Calculated properties

4H-SiC in P63mc, interstitial Ru, net spin 1 μB at charge +1 and 0 μB at charge 0, in a metastable form at charge +1
functional: DD-r²SCAN + one-dimensional multiphonon theory with HSE06 coupling
remark: one charge is never the lowest (negative U); from an extrapolated curve; other routes probably dominate; depends on where the coupling is taken; such values missed their lab check badly, and real capture can be far faster
direct multiphonon capture cross-section at 300 K (hole capture at charge 0): 9.3e-22 cm²

OH-terminated α-cristobalite SiO2(101) bearing 4.9 single Si–OH groups per square nanometer, N atom (in C8H21HfN2S; bonded to 2 C and Hf; one of 2 alike) of the adsorbed product of the step O-Hf(NEt2)3* + H2S → O-Hf(NEt2)2(SH)* + HNEt2 (earlier: Hf(NEt2)4 binds at O-H and loses NEt2 as HNEt2), surface coverage 0.61 nm⁻²
functional: PBEsol ΔSCF on r²SCAN+rVV10 geometries
remark: its lab check passed, but had no case like this; the product may have lower forms
core-level N 1s binding energy (from the vacuum level of the adsorbate-free surface, calibrated to one measured line): 402.80 eV